m-HfO2(001) between two Ti3AlC(001) contacts, C atom (bonded to 6 Ti at 2.03 to 2.16 Å; 4.1 Å from the defect's centre; 2.0 Å into the electrode from the electrode's outer plane) at N on C's site (2.1 Å into the electrode from the electrode's outer plane) in a stack by LAK ΔSCF on r²SCAN geometries (remark: atoms' shifts narrowly missed their lab check; one small model of the interface; the stack's own moments are left out) → C 1s core-level shift relative to the same atom in the defect-free structure 0.02 eV
O vacancy near the Al2O3/In-terminated InAs(001) interface, 1.1 Å into the amorphous Al2O3 from interface 2, the lower cation-terminated (001) face of InAs against Al2O3, at a site bonded to 2 Al + 1 In by TASK (remark: one site in one model; shallow levels aren't counted; a lower structure may be missing) → charge state with the lowest formation energy at every Fermi level in the InAs gap 2 e